Calculations on a neutral Ge vacancy (site 1 of 5) in Ge5Si7 (space group #156) (36-atom cell) with hybrid DFT (HSE06) (remark: doubtful: the moment doesn't fit the electron count, so bands are partly filled on this k-mesh) yield a computed energy gap between occupied and unoccupied states of 0.000 eV, a total magnetic moment per cell of 0.988 Bohr magnetons and a largest local spin magnetic moment μ_spin of 0.152 Bohr magnetons.
With DFT (r2SCAN), we obtain for MgCuAl2(001) surface (space group #63) (7.0 Å film) a DOS within ~0.2 eV of E_F of 0.366 states/eV per atom.
With DFT (PBE), we obtain for PtNi3Si4 (space group #146) a length of lattice vector a of 6.561 Å and a lattice parameter c of 8.000 Å.
With DFT (LDA), we obtain for InAl2As3(100) surface (space group #119) (4.1 Å film) a VBM depth below vacuum of 5.51 eV.
Calculations on MgMnS2 (space group #8) with DFT (PBE) (remark: not the ground state) yield a largest local spin magnetic moment μ_spin of 4.208 Bohr magnetons.
Calculations on ordered Sn0.5Ge0.5(10-10) surface (space group #186) (7.5 Å film, hydrogen-capped) with DFT (r2SCAN) yield a computed E_g (direct) of 1.074 eV.
With PBE+D3(BJ), we obtain for an ultrathin sheet of 1T-NbSe2 (1 layer) an average nearest-neighbor distance of 2.602 Å, a thickness t measured between outermost atomic centres of 3.370 Å and a length of lattice vector a of 3.433 Å.
With DFT (r2SCAN), we obtain for La substituting for Sr in SrAg2 (space group Imma) (25% La) a length of lattice vector a of 4.807 Å, a lattice constant b of 7.678 Å, a lattice parameter c of 8.226 Å, a doped-site bond distance d_avg, averaged over the 16 nearest neighbours of 3.552 Å and a relative variation of the volume per atom of -1.031 %.
Calculations on ordered Mg0.5Zn0.5O(101) surface (space group #141) (7.7 Å film) with DFT (PBE) yield an E_surf of 1.15 J/m^2.
With HSE06@PBE, we obtain for the (010) surface of MgSn2O3 (space group P21/m) (8.0 Å film) a VBM depth below vacuum of 5.31 eV.
Calculations on N substituting for C in a sheet of C (1 in 32) with DFT (r2SCAN) (remark: doubtful: the moment doesn't fit the electron count, so bands are partly filled on this k-mesh) yield a total magnetic moment per cell of 0.556 Bohr magnetons and a largest local spin magnetic moment μ_spin of 0.056 Bohr magnetons.
With SevenNet-l3i5 (machine-learned potential), we obtain for a neutral Re vacancy (site 3 of 3) in Re7B3 (space group P63mc) (40-atom cell, Re-rich) an E_form of 1.77 eV.